(0001)-oriented wurtzite Zn0.67Mg0.33O between short-circuited aluminum-terminated CoAl(001) electrodes, 8 cation planes thick, ordered alloy with zigzag chains of the rarer cation, CsCl-type CoAl strained to fit the film, single domain by r2SCAN+rVV10 (remark: not checked against measurements; an interface reacted) => perpendicular strain ε_⊥ at the centre of the film, measured from bulk with the same in-plane lattice 0.0 %
gallium zinc oxide (amorphous, 1 Ga per 1 Zn), O atom (neighbours Ga at 1.84 Å (which has 4 O), Zn at 1.99 Å (3 O), Ga at 2.17 Å (5 O), Zn at 2.24 Å (3 O); 2.89 Å from the defect) at an O vacancy holding one H (charge -1; as H on metal; the missing O was bonded to 1 Ga and 2 Zn; nearest metals Ga at 1.7 Å, Zn at 2.0 Å, Zn at 2.3 Å, Zn at 2.8 Å and Ga at 3.6 Å) by LAK ΔSCF on r2SCAN geometries (remark: not checked against measurements; a learned potential made the glass; it may ionize in a larger cell; metals trap two of the electrons; without the cell's charged background, about 0.2 eV higher per unit of positive charge) => ΔBE(O 1s) relative to the O mean in the defect-free film -0.22 eV
C_i near the SiO2/4H-SiC(0001) and (000-1) interfaces (structure model 3), 0.6 Å into the amorphous SiO2 from interface 2, the C face, (000-1), of 4H-SiC against SiO2, bonded to 1 C + 1 O at charge +2, bonded to 1 C + 1 H + 1 O + 1 Si at charge -2, Fermi level at the VBM of 4H-SiC, against graphite by HISS (remark: one site in one model; includes a wider rearrangement of the stack; the defect moves or rebonds away from this site; not checked against measurements) => ΔE_f, charge state -1 5.74 eV, ΔE_f, charge state -2 9.23 eV
ordered Hf0.5Zr0.5O2 in Pc, Y-for-Zr substitution, net spin 2 μB at charge +1 and 1 μB at charge 0 by HISS (remark: the same atoms are lower as another defect; the host also self-traps holes; such barriers missed their lab check, and real ones can be far lower) => ΔE_b for hole capture, q = 0 (classical, from potential energy curves along the configuration coordinate) 0.03 eV, activation barrier for capture of a hole at charge 0, Marcus model 0.03 eV